r2SCAN+rVV10 gives the (010) face of Cs1 La3 Sn1 Te3 (space group Pmmn, orthorhombic) a valence band maximum below the vacuum level of 0.94 eV.
r2SCAN+rVV10 gives the (001) face of Cd1 Cs1 In1 S3 (space group C2/c, monoclinic) a valence band maximum below the vacuum level of 5.24 eV.
DFT-PBEsol predicts that the (11-1) surface of Zr2ON2 (space group C2/c) has a valence band maximum below the vacuum level of 4.27 eV.
r2SCAN+rVV10 predicts that the (103) surface of PbCd2Te4 (space group I-42m) has a valence band maximum below the vacuum level of 5.08 eV.
DFT-r2SCAN gives the (112) face of Cu6 Nb1 O8 (space group I422, tetragonal) a valence band maximum below the vacuum level of 5.55 eV.
DFT-r2SCAN predicts that the (211) surface of Dy2Mn2O7 (space group Fd-3m) (remark: 4f levels left out) has a valence band maximum below the vacuum level of 5.26 eV.
r2SCAN+U+rVV10 predicts that the (0001) face of Co1 Li2 O2 (space group P-3m1, trigonal) has a valence band maximum below the vacuum level of 3.09 eV.
DFT-r2SCAN predicts that the (102) face of Co1 Se4 Zn3 (space group I-42m, tetragonal) has a valence band maximum below the vacuum level of 5.88 eV.